DFT results

Within r²SCAN, Cs4NaLiCo2F12 (space group R3m) (remark: doubtful: the cell and its end members may not have kept one structure) is found to have a formation energy referenced to the R-3m phases of Cs2NaCoF6 and Cs2LiCoF6 of -5.139 meV atom⁻¹.